Calculated properties

AcHCl2 (P2_1/m, no. 11)
functional: DFT (r2SCAN)
Ac–H nearest-neighbor distance: 2.47 Å
H–Cl nearest-neighbor distance: 2.83 Å
Ac–Cl nearest-neighbor distance: 3.02 Å

ZrAu6In (C2/m, no. 12)
functional: DFT (r2SCAN)
shortest Au–Au distance: 2.89 Å
Zr–Au nearest-neighbor distance: 2.91 Å
Au–In nearest-neighbor distance: 2.92 Å

ZrNi2 (Cmcm, no. 63)
functional: DFT (r2SCAN)
shortest Ni–Ni distance: 2.46 Å
Zr–Ni nearest-neighbor distance: 2.57 Å

Cs3SbO4 (Pnma, no. 62)
functional: r2SCAN+rVV10
Sb–O nearest-neighbor distance: 1.88 Å
Cs–O nearest-neighbor distance: 2.85 Å

HgOsO4 (C2/c)
functional: r2SCAN+rVV10
Os–O nearest-neighbor distance: 1.71 Å
shortest Hg–Hg distance: 2.71 Å

Ag3GeI2F6 (C2/m, no. 12)
functional: DFT (r2SCAN)
Ge–F nearest-neighbor distance: 1.81 Å
Ag–F nearest-neighbor distance: 2.59 Å
Ag–I nearest-neighbor distance: 2.70 Å

ScTi4Rh5 (P4/mmm, no. 123)
functional: DFT (r2SCAN)
Ti–Rh nearest-neighbor distance: 2.62 Å
Sc–Rh nearest-neighbor distance: 2.86 Å

Sr2VMoO6 (Fmm2, no. 42)
functional: r2SCAN+U
V–O nearest-neighbor distance: 1.88 Å
Mo–O nearest-neighbor distance: 1.90 Å
Sr–O nearest-neighbor distance: 2.68 Å